[r2SCAN+rVV10] Bi(0001)/Zr₃AlN(001) stack: interface separation energy = 1.63 J m⁻², shortest interatomic distance across the interface = 2.89 Å, contact potential difference Φ(film) − Φ(substrate) = 0.444 eV
[r2SCAN+rVV10] CaO₂H₂(0001)/MgO(100) stack: interface separation energy = 0.715 J m⁻², shortest interatomic distance across the interface = 1.61 Å, potential step due to the interface dipole = -1.27 eV
[r2SCAN+rVV10] In(101)/ThNi₂(101̄0) stack: interface separation energy = 2.91 J m⁻², shortest interatomic distance across the interface = 2.56 Å, contact potential difference Φ(film) − Φ(substrate) = -0.802 eV
[r2SCAN+rVV10] Ir₂P(110)/CoAl(110) stack: interface separation energy = 4.86 J m⁻², shortest interatomic distance across the interface = 2.37 Å, contact potential difference Φ(film) − Φ(substrate) = 0.147 eV
[r2SCAN+rVV10] ZrIr₃(110)/cubic LaAlO₃(110) stack (remark: this method failed a lab check: work of separation): interface separation energy = 2.19 J m⁻²
[r2SCAN+rVV10] MgMoN₂(0001)/TiO₂(110) (P4₂/mnm) stack: interface separation energy = 1.83 J m⁻², shortest interatomic distance across the interface = 2.08 Å, potential step due to the interface dipole = -1.70 eV
[r2SCAN+rVV10] P-3m1 Pr2O3(0001) on Fm-3m AgBr(100), fit 3: interface separation energy = 0.632 J m⁻², shortest interatomic distance across the interface = 2.32 Å, potential step due to the interface dipole = -0.715 eV
[r2SCAN+rVV10] P-4m2 HgCdTe2(001) [zincblende (100)] on P63/mmc InGaO3(10-12): interface separation energy = 0.424 J m⁻², shortest interatomic distance across the interface = 2.55 Å, potential step due to the interface dipole = -1.03 eV